Simulation summary

When As substituting for O (As$_\text{O}$) in bixbyite diindium trioxide (charge +2, spin 1/2, about C1 symmetry, nucleus: In with 5 O at 2.09 to 2.24 Å and 1 As at 2.76 Å, 2.76 Å from the atom with the most spin) is calculated with PBEsol on HSE06 geometries (remark: this charge is never the stable one), the ¹¹⁵In nuclear quadrupole coupling constant is 213 MHz and the integrated spin magnetization in the atom's Voronoi volume is 0.042 electrons.